[rev-vdW-DF2//r²SCAN+rVV10] pristine W(110), reaction HfCp(NMe2)3 → C11H22HfN3* + H* (by C-H scission; HfCp(NMe2)3 = (cyclopentadienyl)tris(dimethylamido)hafnium) at a full inhibitor layer of 3-hexyne (bound by hexyne → C6H9* + ½ H2; 3.4 per nm²), less one molecule per cell,, 1.48 nm² cell (remark: not checked against measurements): transition-state energy (relative to the separated reactants) = 0.10 eV, activation barrier (from the adsorbed state) = 1.13 eV, shift of the transition-state energy by the inhibitor (inhibited less uninhibited surface, each at its best site) = 2.77 eV, reaction energy (from the separated reactants to the adsorbed products) = -0.37 eV
[rev-vdW-DF2//r²SCAN+rVV10] amorphous SiO2 film surface with an areal OH density of 4.1/nm², reaction O-H* + Ru(EtCp)(dmpd) → O-Ru(EtCp)* + Hdmpd (Ru(EtCp)(dmpd) = (2,4-dimethylpentadienyl)(ethylcyclopentadienyl)ruthenium) at a full inhibitor layer of butylphosphonic acid (bound by BuPO3H2 + OH* → PC4H10O3* + H2O; 3.4 per nm²), less one molecule per cell,, 1.45 nm² cell (remark: not checked against measurements; an unconfirmed saddle; one patch of a glass that a learned potential made; the slab has a lower form): transition-state energy (relative to the separated reactants) = 1.00 eV, activation barrier (from the adsorbed state) = 1.88 eV, shift of the transition-state energy by the inhibitor (inhibited less uninhibited surface, each at its best site) = 1.51 eV
[rev-vdW-DF2//r²SCAN+rVV10] amorphous Si3N4 with 4.3 NH2 and 4.3 NH per nm², reaction N-H* + Ru(tmm)(CO)3 → N-Ru(CO)3(tmm·H)* (Ru(tmm)(CO)3 = tricarbonyl(trimethylenemethane)ruthenium) at a full inhibitor layer of HCOOH (bound by HCOOH + NH2* → CHO2* + NH3; 4.3 per nm²), less one molecule per cell,, 1.16 nm² cell (remark: not checked against measurements; from a constrained structure, not a true saddle; its edge-sharing tetrahedra may be unusually reactive; one patch of a glass that a learned potential made; the slab has a lower form; the true top may be higher): transition-state energy (relative to the separated reactants) = 0.88 eV, activation barrier (from the adsorbed state) = 1.41 eV, shift of the transition-state energy by the inhibitor (inhibited less uninhibited surface, each at its best site) = 0.49 eV
[r²SCAN+rVV10] pristine Ru(0001), reaction RuCpEt(CO)2 → C9H9O2Ru* + H* (by C-H scission; RuCpEt(CO)2 = dicarbonyl(cyclopentadienyl)(ethyl)ruthenium) at a full inhibitor layer of acetic acid (bound by AcOH → C2H3O2* + ½ H2; 7.6 per nm²), 1.57 nm² cell (remark: not checked against measurements; from a constrained structure, not a true saddle; the inhibitors move aside, over an unknown barrier): transition-state energy (relative to the separated reactants) = 3.15 eV, activation barrier (from the adsorbed state) = 3.64 eV, shift of the transition-state energy by the inhibitor (inhibited less uninhibited surface, each at its best site) = 6.19 eV
[ωB97M-V//r²SCAN+rVV10] amorphous Al2O3 with 7.2 OH per nm², reaction CoCp(CO)2 → Co(C5H5)(CO)* + CO (CoCp(CO)2 = dicarbonyl(cyclopentadienyl)cobalt), 1.11 nm² cell (remark: r2SCAN+rVV10 missed its lab check on barriers; its electronic state is in doubt; one patch of a glass that a learned potential made; the slab has a lower form): transition-state energy (relative to the separated reactants) = 0.40 eV
[r²SCAN+rVV10] pristine (100) surface of TiN, reaction Ru(PhEt)(Et-chd) → Ru(PhEt)* + Et-chd* (Ru(PhEt)(Et-chd) = (1-ethyl-1,4-cyclohexadiene)(ethylbenzene)ruthenium) at a full inhibitor layer of butylphosphonic acid (bound by BuPO3H2 → PC4H10O3* + ½ H2; 5.6 per nm²), less one molecule per cell,, 1.78 nm² cell (remark: not checked against measurements; a surface atom is drawn up, over an unknown barrier; from a constrained structure, not a true saddle; its electronic state is in doubt): transition-state energy (relative to the separated reactants) = 7.91 eV, activation barrier (from the adsorbed state) = 8.52 eV, shift of the transition-state energy by the inhibitor (inhibited less uninhibited surface, each at its best site) = 7.80 eV
[HSE06-D3(BJ)//r²SCAN+rVV10] amorphous HfO2 film surface with an areal OH density of 6.7/nm², reaction O-H* + HfCp(NMe2)3 → O-Hf(C5H5)(NMe2)2* + HNMe2 (HfCp(NMe2)3 = (cyclopentadienyl)tris(dimethylamido)hafnium) at a full inhibitor layer of methanethiol (bound by MeSH + OH* → CH3S* + H2O; 3.3 per nm²), less one molecule per cell,, 1.19 nm² cell (remark: not checked against measurements; one patch of a glass that a learned potential made): transition-state energy (relative to the separated reactants) = -1.05 eV, activation barrier (from the adsorbed state) = 0.46 eV, shift of the transition-state energy by the inhibitor (inhibited less uninhibited surface, each at its best site) = 0.70 eV, reaction energy (from the separated reactants to the separated products) = -1.33 eV
[rev-vdW-DF2 on r²SCAN+rVV10 geometries] amorphous Zn2SiO4 network, reaction Zn-O + H2O → Zn-OH + H-O of one molecule with one Zn-O bond, at one 2.07 Å bond picked as typical, with the attacked Zn bonded to 5 O, and the leaving O to 1 Si and 3 Zn at angles of 96°, 117° and 121° to the bond (remark: barely checked against measurements; a learned potential made the glass; other bonds change too; probably about 0.2 eV too low, to judge by coupled cluster on molecules; the search is unsure in glasses with a metal; a higher saddle may lie on the way): transition-state energy (relative to the free gas and the empty glass) = 1.40 eV, activation barrier (from the molecule's lowest state beside the bond) = 0.58 eV
[r²SCAN+rVV10] a-SiCN:H (39 at.% H, Si36N22C28H54), reaction Si-H + H2 → Si-H + H2 of one molecule with one Si-H bond, mean over 3 typical bonds (remark: barely checked against measurements; the glass is a bond-switching model; probably about 0.2 eV too low, to judge by coupled cluster on molecules): transition-state energy (relative to the free gas and the empty glass) = 2.51 eV, activation barrier (from the molecule's lowest state beside the bond) = 2.57 eV